Formula & Symmetry & Case & Functional & Typical spacing from one tin atom to the closest other tin atom [Å] & Typical separation of Sn from its nearest Ir neighbour [Å] & Typical spacing from one iridium atom to the closest other iridium atom [Å] \\
\hline
cubic Ir & Fm$\bar{3}$m, cubic & randomly distributed substitutional Sn on Ir sites, 2.9 for every 100 atomic sites of the perfect crystal & PBEsol & 4.53 & 2.73 & 2.69 \\